Simulation summary

Crystal & Symmetry & System & Theory & Remark & Result \\
\hline
monoclinic ZrO2 & P21/c & interstitial Cl & r2SCAN with HSE06 band edges & a lower state may be missing; a charge may not be stable; such peaks were too low in GaN & photoluminescence peak energy for radiative recombination of a conduction-band electron with the defect in charge state 0 1.89 eV \\
gas-phase reaction RuI3 → RuI2 + I & - & - & ωB97M(2)//PBE0-D3(BJ) & not checked against measurements; spin-orbit coupling is treated only roughly & ΔH_diss(298 K) of the bond 172.5 kJ/mol \\
alpha-Al2O3 & R-3c & C on Al's site next to F on O's site, in its lowest form at each charge & r2SCAN meta-GGA & the supercell may bias an open shell's anisotropy; not checked against measurements & lowest principal value of the elastic dipole tensor for q = +1, E_F = E_VBM (positive = expansive) -8.5 eV; intermediate principal component of the defect elastic dipole in charge state +1, Fermi energy at the valence-band maximum, positive for a defect that expands the host -7.3 eV; P_max(q = +1, E_F = E_VBM), largest eigenvalue of the elastic dipole tensor (positive = expansion) 14.6 eV \\
CCHCHCHC on the (0001) surface of cobalt & - & - & optB88-vdW//rev-vdW-DF2 & the same calculation in rev-vdW-DF2 missed its lab check & formation energy relative to CH4(g) and H2(g) 5.11 eV \\
diamond (carbon) & - & F at a substitutional site, net spin moment: 1 μB for charge 0, 2 μB for charge -1 & HISS & may be a broken-symmetry spin state; such values missed their lab check & vertical emission energy for radiative capture of an electron by the defect in charge state 0 1.74 eV; optical ionization energy (vertical) for electron detrapping from charge -1 1.93 eV; photon energy of vertical emission on hole capture at charge -1, if radiative 4.09 eV; vertical optical transition energy for hole ionization at q = 0 4.28 eV \\
gaseous RuH⁻ & - & triplet, anion of: ruthenium monohydride & PBE0-D3(BJ)//ωB97X-D3(BJ) & the singlet is spin-contaminated, so the true gap is probably about twice this & ΔE_elec(singlet − triplet) 0.51 eV \\
monoclinic (P21/c) Hf0.5Zr0.5O2 with Gd on 3.12% of the cation sites and Ta on 3.12% of the cation sites & - & stress-free, one quasi-random Hf15Zr15GdTaO64 cell & r2SCAN+rVV10 & not checked against measurements & VRH bulk modulus 174 GPa; VRH shear modulus 97 GPa \\
gas-phase ion-pair formation e⁻ + Ta(NEt)I3 → Ta(NEt)I2⁺ + I⁻ + e⁻ & - & - & B2GP-PLYP-D3(BJ)//ωB97X-D3(BJ) & not checked against measurements & E_th (thermochemical, 0 K) 8.06 eV \\
gaseous WCl5(OiPr)⁺ & - & doublet, cation of: pentachloro(isopropoxo)tungsten & ωB97X-D3(BJ) & the ion is at best metastable & largest Cl–W–O bond angle 159 deg \\
amorphous phase of In-Ga-Zn-O with 2:2:1 cation stoichiometry & - & O atom (bonded to 1 In and 2 Ga; 3.26 Å from the defect) at interstitial H (charge -1; as H on metal; nearest metals In at 1.7 Å, In at 3.1 Å, In at 3.2 Å, Ga at 3.4 Å and Ga at 3.5 Å) & LAK on r2SCAN geometries & such values missed their lab check; a learned potential made the glass; usually not the lowest form at this charge; includes a lasting rearrangement of the glass & C_Q(¹⁷O) 5.31 MHz \\
reaction Cu(hfac)(cod)* → Cu(cod)* + hfac* on Cu(111) & - & cod: 1,5-cyclooctadiene, hfac: hexafluoroacetylacetonate & rev-vdW-DF2 & this method missed its lab check; no saddle was found on the path & maximum energy along the proposed reaction path, relative to the adsorbed reactant 0.10 eV; apparent barrier along the proposed path, referenced to the gas-phase reactant -0.93 eV \\
H_i near the a-Al2O3/a-SiO2 interface & - & 1.5 Å inside a-SiO2 from interface 2, coordinated by 1 O (q = +1) or 1 Al (q = -1) & r2SCAN meta-GGA & one site in one model; one charge is only metastable; the H stays a proton, with its electrons on the stack's own atoms; the same calculation in HSE06 missed its lab check & E_t − E_v (+1/0), a-Al2O3 4.39 eV \\
dissociative electron capture by gaseous H3PO3 to give HOPHO2⁻ and atomic hydrogen & - & parent molecule: phosphonic acid & ωB97M-V//ωB97X-D3(BJ) & not checked against measurements & E_th (thermochemical, 0 K) 0.67 eV \\
InGaZnO4 in the amorphous phase & - & 11 O atoms (those within 4 Å of the defect) at an O vacancy (charge +2; the missing O was bonded to 2 Ga and 1 Zn; nearest metals Zn at 1.6 Å, Ga at 2.3 Å, Ga at 2.3 Å, Ga at 2.6 Å and Ga at 3.2 Å) & r2SCAN meta-GGA & not checked against measurements; a learned potential made the glass; without the cell's charged background, about 0.2 eV higher per unit of positive charge & average O 1s XPS binding-energy shift (initial-state approximation, referenced to the same atoms without the defect) 0.19 eV \\
an isolated pair of neutral I and Os atoms & - & lowest electronic state found, relative to the separate atoms & scalar-relativistic r2SCAN & not checked against measurements & interatomic potential at 0.9 Å 504.3 eV; interatomic potential at 1 Å 320.8 eV; interatomic potential at 1.1 Å 206.7 eV \\
gaseous HfPhCl3⁺ & - & doublet, cation of: trichloro(phenyl)hafnium & ωB97X-D3(BJ) & - & central atom–ligand distance d(Hf–C) 2.335 angstrom; central atom–ligand distance d(Hf–Cl) 2.288 angstrom; smallest C–Hf–Cl valence angle 104 deg; largest C–Hf–Cl bond angle 105 deg; Cl–Hf–Cl angle 114 deg \\